DFT-r2SCAN gives the point defect Te_Se in a sheet of gallium monoselenide (1 in every 18 substituted) (remark: doubtful) a substitutional energy of 0.61 eV.

DFT (LDA) predicts that the (11-20) surface of rhombohedral In2SiS (R3m, No. 160) (4.3 Å thick layer) has a surface energy σ of 0.46 J m-2.

DFT-HSE06 predicts that rhombohedral ordered Zn0.25Cd0.75Te0.75Se0.25 (R3m, No. 160) has a theoretical bandgap energy of 1.67 eV.

DFT-PBE gives the point defect Vac_Al (q = 0) in tetragonal ordered Ga0.2Al0.8P (I-4, No. 82) (simulation box of 30 atoms) a net spin magnetisation per cell of 2.998 μB and a largest local spin magnetic moment μ_spin of 0.255 μB.

DFT-PBEsol gives the point defect Fe_Cu in cubic LiYCu4 (F-43m, No. 216) (1 in every 16 substituted) a density of states within about 0.4 eV of the Fermi energy of 0.582 states/eV per atom, a spin polarisation near the Fermi level of -12.43 %, a net spin magnetisation per cell of 1.952 μB and a largest local spin magnetic moment μ_spin of 2.066 μB.

DFT (LDA) predicts that a sheet of Ge2Si (I4/mmm) (1 layer) has a theoretical bandgap energy of 0.00 eV.

HSE06@PBE predicts that a 2D form of orthorhombic silver(I) nitrite (Imm2, No. 44) (2 monolayers) has an E_vac − E_VBM of 7.45 eV.

DFT-PBE gives monoclinic InSn2 (P21, No. 4) a density of states within about 0.4 eV of the Fermi energy of 0.543 states/eV per atom.